Computed values

crystal & symmetry & method & plasma frequency [eV] & rms Fermi velocity [×10⁵ m/s] & resistivity times mean free path [×10⁻¹⁶ Ω m²] & lowest plasma frequency [eV] & highest plasma frequency [eV] & resistivity times mean free path along best axis [×10⁻¹⁶ Ω m²] \\
\hline
LaYGeS & R3m & r²SCAN+rVV10 & 2.04 & 4.48 & 56.0 & 1.76 & 2.17 & 49.4 \\
RhPtGe2 & Pmc21 & r2SCAN & 3.83 & 7.46 & 26.6 & 2.76 & 5.29 & 14.4 \\
Sc2MgRh & P4/mmm & r2SCAN & 4.18 & 4.45 & 13.5 & 3.40 & 4.51 & 12.2 \\
TiTe2 & R-3m & r²SCAN+rVV10 & 2.66 & 4.30 & 32.8 & 0.82 & 3.20 & 23.1 \\
Zr6AgTe2 & P-62m & r2SCAN & 2.05 & 2.53 & 33.2 & 1.07 & 3.21 & 14.7 \\
ZrPd8Zn2 & C2/m & r2SCAN & 3.18 & 3.21 & 19.1 & 2.70 & 3.76 & 15.9 \\
Sc5Zr & Cm & r2SCAN & 2.28 & 2.35 & 23.8 & 2.00 & 2.65 & 17.3 \\
Zr2SbP & P6_3/mmc & r2SCAN & 2.53 & 4.50 & 38.1 & 2.35 & 2.61 & 35.1 \\
Mg2Au8Ga & Immm & r2SCAN & 6.47 & 10.6 & 12.9 & 5.41 & 7.26 & 10.4 \\
PuNiIr & Imma & r2SCAN & 2.99 & 2.22 & 14.2 & 2.78 & 3.20 & 13.4 \\
Th2Zn17-type Gd2Fe17 & - & r2SCAN & 3.21 & 3.31 & 22.9 & 3.18 & 3.26 & 20.3 \\
Zr3Cu & Cmcm & r2SCAN & 2.59 & 2.20 & 17.3 & 2.33 & 3.02 & 13.3 \\